4-layer stack of BN in Ab Ca Ac Cb stacking, sites lettered from the bottom, anions in capitals; r²SCAN+rVV10; lattice parameter fixed to that of the isolated monolayer: 2.498 Å
van der Waals stack of 5 MoS2 monolayers in AbA-BcB-AbA-BaB-AcA registry, sites lettered from the bottom, anions in capitals; LDA (remark: not checked against measurements); lattice parameter fixed to that of the isolated monolayer: 3.120 Å; electrostatic potential offset between vacuum plateaus (top minus bottom): -84.4 mV; 2D polarization Pz (+z upward, normal to the layers): -0.747 pC/m